[GGA-PBEsol] rhombohedral MnFe3Si4 [R3]: rigidity modulus = 147 GPa, Young modulus = 367 GPa
[HSE] monoclinic Be2Ge2AsP3 [C2]: enthalpy of formation = -0.32 eV/atom
[HSE06 with spin-orbit coupling where it matters, averaged at 300 K, over all directions] orthorhombic BaAg2Te2 [Pnma]: direction-averaged hole mass from HSE06 = 0.44 m_0
[r²SCAN] tetragonal Hf4TaOs5 [P4/mmm]: enthalpy of formation = -0.68 eV/atom